{"formula": "bismuth substituted into the Σ9 (221)[1-10] symmetric tilt grain boundary of fcc aluminum", "case": "1 Bi per 0.48 nm² of GB, tension ⊥ GB, 0 K, fixed lateral cell, 80-site bicrystal, min. lateral size 5.6 Å, GB–GB distance 14 Å, ε = 0 at the clean bicrystal's length", "xc": "r²SCAN", "remark": "a rearranged structure's, as it gave way in part first, so it may depend much on the loading steps", "length of the Al–Al bond that lengthens most under the load, at the highest stress [Å]": 6.29, "largest empty-sphere radius at the maximum stress, measured to nuclear centres [Å]": 3.3, "maximum interatomic lateral slip at the point of maximum stress [Å]": 2.8}
{"formula": "Al3Sc", "sg": "Pm-3m, #221", "case": "L12 structure, equal triaxial tension", "xc": "r²SCAN", "interatomic distance of the Al-Al neighbours stretched most by the load at an average linear strain of 0% [Å]": 2.887, "interatomic distance of the Al-Al neighbours stretched most by the load at an average linear strain of 0.8% [Å]": 2.910, "interatomic distance of the Al-Al neighbours stretched most by the load at an average linear strain of 2% [Å]": 2.945, "interatomic distance of the Al-Al neighbours stretched most by the load at an average linear strain of 4% [Å]": 3.002, "interatomic distance of the Al-Al neighbours stretched most by the load at an average linear strain of 6% [Å]": 3.060, "interatomic distance of the Al-Al neighbours stretched most by the load at an average linear strain of 8% [Å]": 3.118}